Calculated properties

Ca<sub>6</sub>MgGa in I4/mmm, neutral point defect Ca<sub>i</sub>, pure-element reservoirs, 32-atom supercell / PBEsol (remark: doubtful: a label or description may not fit the structure that was computed) / ΔE<sub>f</sub>: 1.10 eV
Ta2MoAlN2 in P4/nmm, neutral Mo-on-Ta antisite (site 1 of 2), 48-atom cell, from the pure elements / HSE06 (remark: doubtful: it includes the strain energy of another functional's geometry) / ΔE<sub>f</sub>: 1.83 eV
Sc<sub>4</sub>AgCu<sub>2</sub>Ga in R-3m / PET-MAD-S 1.6 (machine-learned potential) / bulk elastic modulus: 83 GPa
scheelite-type erbium vanadate (001), 8.3 Å slab / HSE06 / electron affinity χ: 4.13 eV
hexagonal palladium monotelluride / r2SCAN+rVV10 / DOS near E<sub>F</sub> (about ±0.2 eV): 0.502 states/eV per atom / average Fermi velocity: 5.929 10⁵ m/s
AuSnSbTe<sub>3</sub> (010) in P2<sub>1</sub>/m, 6.4 Å slab / PBEsol / average nearest-neighbor distance: 2.748 Å / z<sub>max</sub> − z<sub>min</sub> of the slab's atomic positions: 5.173 Å / minimum interatomic distance: 2.573 Å
Nb2GaC MAX phase in P63/mmc, Li substituting for Ga, 1 in 8 / r2SCAN+SOC / DOS near E<sub>F</sub> (about ±0.4 eV): 0.394 states/eV per atom
CoPt<sub>2</sub>Cu (110) in P4/mmm, 5.7 Å slab / r2SCAN / work function Φ: 5.13 eV